Simulation summary

crystal & space group & method & remark & alloy formation enthalpy from the P2 parent compounds YScTa₂O₈ and YScNb₂O₈ [meV atom⁻¹] \\
\hline
monoclinic YScTaNbO₈ & P2 & DFT-PBE & doubtful: it includes the strain energy of another functional's geometry & -3.531 \\